Calculated properties

Task: estimate the HSE06 at r2SCAN's lattice result for the Sn-Be pair (Sn_Ga–Be_Ga) in beta-Ga2O3 (+1 charge state, Ga sites with CN = 4 and CN = 6, Cs symmetry).
Answer: mean distance from Be to 2 O neighbours (for the defect's Be) 1.592 Å

Task: estimate the r2SCAN with a full core hole result for an O atom (of a hydroxyl; neighbours Ga at 1.95 Å (which has 5 O), Ga at 2.03 Å (6 O), In at 2.32 Å (5 O); H at 0.994 Å; 0.99 Å from the defect) at interstitial H (charge +1; as a hydroxyl; nearest metals Ga at 2.5 Å, Ga at 2.6 Å, Ga at 2.6 Å, In at 2.8 Å and In at 2.9 Å) in non-crystalline In-Ga oxide of metal composition In:Ga = 2:1 (spectrum broadened by 1 eV, photon energies calibrated using the experimental ZnO peak) (remark: such values missed their lab check; a learned potential made the glass).
Answer: onset of the O K-edge absorption (where the cross-section reaches 0.25 Mb) 534.40 eV, centroid of the O K-edge absorption (over 528 to 548 eV) 539.89 eV, peak energy of the O K-edge absorption (1st of 3 peaks) 536.3 eV, peak energy of the O K-edge absorption (2nd of 3 peaks) 540.1 eV and peak energy of the O K-edge absorption (3rd of 3 peaks) 541.7 eV